First-principles data

Crystal  Space group  Case  Method  Remark  Result
CSnTi₂ MAX phase  -  neutral tin vacancy defect (Vac_Sn), biaxial ε∥ = +1.6%, (0001) plane in the ordered lattice's basis, cell size 32 atoms, μi at pure-element values  r2SCAN meta-GGA  doubtful: it includes the strain energy of another functional's geometry  formation energy 1.74 eV
MnP-type NiSi  Pnma  (100) surface, 12.7 Å film  DFT-LDA  -  density of states at the Fermi level 0.428 states/eV per atom
S₂SeZn₃  P3m1  chlorine atom occupying a selenium lattice site (Cl_Se) (site 1 of 2), substituted fraction x = 1/8  DFT (PBE)  -  substitution energy 1.19 eV
ordered Mg₀.₅Zn₀.₅S₀.₅Se₀.₅  I2₁2₁2₁  -  PET-OMat-S+D3(BJ) (machine-learned potential)  -  mean atomic volume 22.5 A^3/atom
ordered Sn₀.₁₂₅Ge₀.₈₇₅  Cm  -  r2SCAN meta-GGA  -  calculated energy separation between the highest filled and lowest empty states 0.000 eV
ordered Na₅InSe₁.₅S₂.₅  P1  -  vdW-DF-cx  -  mh* (harmonic average over directions) 0.629 m₀; mixing enthalpy with respect to P21/m Na₅InS₄ and P21/m Na₅InSe₄ 0.993 meV atom⁻¹
ordered Si₂.₅Ge₀.₅N₄  Pm  aluminum atom occupying a silicon lattice site (Al_Si) (site 1 of 5), substituted fraction x = 1/10  DFT (PBE)  -  substitution energy 1.33 eV
As₂Pt  -  (001)-oriented slab, about 11 Å thick, with bismuth in place of the outermost arsenic  DFT-LDA  -  WF 3.99 eV